a (010)-oriented SrSnS₂ surface (P2₁/m, #11) (film 4.1 angstroms in thickness) was studied in DFT-PBEsol, where its surface energy equals 0.46 J/m². a (001)-oriented rutile TiO₂ surface (film 5.9 angstroms in thickness) was studied in SevenNet-l3i5 (machine-learned potential), where its surface energy equals 0.90 J/m². Experimentally, TiO2 (rutile, P42/mnm) has a mean surface energy of 2.2 J/m² (surface enthalpy). a (110)-oriented Rh₄Pt₅Zn surface (P4/mmm, #123) (film 5.8 angstroms in thickness) was studied in TM (remark: doubtful: it includes the strain energy of another functional's geometry), where its surface energy equals 2.59 J/m². a (101)-oriented Ca₃W₂N₆ surface (I4/mmm, #139) (film 11.4 angstroms in thickness) was studied in hybrid DFT (HSE06) (remark: doubtful: it includes the strain energy of another functional's geometry), where its surface energy equals 0.95 J/m². a (110)-oriented Li₄UO₅ surface (I4/m, #87) (film 4.7 angstroms in thickness) was studied in PBEsol+SOC, where its surface energy equals 0.58 J/m². Within TPSS, a (112̄0)-oriented Zr₂N₂S surface (P3̄m1, #164) (film 3.6 angstroms in thickness) (remark: doubtful: it includes the strain energy of another functional's geometry) is found to have a surface energy of 1.49 J/m². The (101) surface of Pt5Zn (P4/mmm) (10.7 Å film) was studied in PET-OMat-S (machine-learned potential), where its surface energy equals 1.62 J/m². Within BLYP, a (112̄0)-oriented PbHfO₃ surface (R3̄, #148) (film 11.0 angstroms in thickness) (remark: doubtful: it includes the strain energy of another functional's geometry) is found to have a surface energy of 0.59 J/m². a (010)-oriented Sr₂Ir₂CuSi₃ surface (Amm2, #38) (film 8.4 angstroms in thickness) was studied in hybrid DFT (HSE06) (remark: doubtful: it includes the strain energy of another functional's geometry), where its surface energy equals 1.32 J/m². The (100) surface of SrCu2AsSb (P4/nmm) (8.8 Å film) was studied in r2SCAN+SOC (remark: doubtful: it includes the strain energy of another functional's geometry), where its surface energy equals 0.70 J/m². Within DFT (LDA), a (101̄1)-oriented PdTl₂F₆ surface (P3̄m1, #164) (film 10.4 angstroms in thickness) is found to have a surface energy of 0.30 J/m². a (100)-oriented In₈Sn₃ surface (C2/m, #12) (film 10.2 angstroms in thickness) was studied in vdW-DF (remark: doubtful: it includes the strain energy of another functional's geometry), where its surface energy equals 0.28 J/m². a (112̄0)-oriented BaAuZnIn surface (R3m, #160) (film 4.5 angstroms in thickness) was studied in optPBE-vdW (remark: doubtful: it includes the strain energy of another functional's geometry), where its surface energy equals 0.60 J/m². Within WC, a (100)-oriented RbMgSb surface (P4/nmm, #129) (film 17.0 angstroms in thickness) (remark: doubtful: it includes the strain energy of another functional's geometry) is found to have a surface energy of 0.47 J/m². Within DFT (r2SCAN), a (010)-oriented Y₆PdCu₅ surface (Cmmm, #65) (film 21.8 angstroms in thickness) is found to have a surface energy of 1.17 J/m². a (100)-oriented In₂STe₂ surface (Imm2, #44) (film 6.5 angstroms in thickness) was studied in DFT (r2SCAN), where its surface energy equals 0.37 J/m².